Sn4Cu4Pr3 (0 1 1) surface (space group Immm, #71) by DFT-r2SCAN (remark: on (011), C next to Pr, H to Pr and Sn) -> r²SCAN barrier height ΔE‡ for dissociating adsorbed CH4 1.64 eV, dissociative adsorption barrier of gas-phase CH4 (r2SCAN) 1.382 eV, DFT-r2SCAN energy of side-by-side CH4 dissociation products 1.04 eV, energy of the CH4 dissociation transition state with the r2SCAN functional 1.38 eV
HgAg2SiTe3Se (0 1 0) surface (space group Cm, #8) by DFT-r2SCAN (remark: on (010), C next to Ag, H to Ag and Te) -> r²SCAN barrier height ΔE‡ for dissociating adsorbed CH4 2.09 eV, dissociative adsorption barrier of gas-phase CH4 (r2SCAN) 1.97 eV, energy of the CH4 dissociation transition state with the r2SCAN functional 1.97 eV
AuLa3Cl3 (1 1 0) surface (space group I4_132, #214) by DFT-r2SCAN (remark: on the LaCl2 side of (110), next to La) -> r²SCAN barrier height ΔE‡ for dissociating adsorbed CH4 0.58 eV, dissociative adsorption barrier of gas-phase CH4 (r2SCAN) 0.397 eV, DFT-r2SCAN energy of side-by-side CH4 dissociation products -1.06 eV, energy of the CH4 dissociation transition state with the r2SCAN functional 0.40 eV
Ir2SrSi2 (0 0 1) surface (space group I4/mmm, #139) by DFT-r2SCAN (remark: on (001), C next to Sr, H to Si and Sr) -> r²SCAN barrier height ΔE‡ for dissociating adsorbed CH4 1.30 eV, dissociative adsorption barrier of gas-phase CH4 (r2SCAN) 1.166 eV, energy of the CH4 dissociation transition state with the r2SCAN functional 1.17 eV
orthorhombic CdCu2GeS4 (0 1 0) surface by DFT-r2SCAN (remark: on (010), C next to Cu, H to Cu and S) -> r²SCAN barrier height ΔE‡ for dissociating adsorbed CH4 2.37 eV, dissociative adsorption barrier of gas-phase CH4 (r2SCAN) 2.27 eV, DFT-r2SCAN energy of side-by-side CH4 dissociation products 2.25 eV, energy of the CH4 dissociation transition state with the r2SCAN functional 2.27 eV
Sc20O19 (space group I4/m), (120) surface by DFT-r2SCAN (remark: on (120), next to Sc) -> r²SCAN barrier height ΔE‡ for dissociating adsorbed CH4 0.96 eV, dissociative adsorption barrier of gas-phase CH4 (r2SCAN) 0.81 eV, DFT-r2SCAN energy of side-by-side CH4 dissociation products -1.03 eV, energy of the CH4 dissociation transition state with the r2SCAN functional 0.81 eV
AlZn2CaSi (1 1 2) surface (space group Imm2, #44) by DFT-r2SCAN (remark: on the Zn side of (112), next to Ca and Zn) -> r²SCAN barrier height ΔE‡ for dissociating adsorbed CH4 1.67 eV, dissociative adsorption barrier of gas-phase CH4 (r2SCAN) 1.518 eV, energy of the CH4 dissociation transition state with the r2SCAN functional 1.52 eV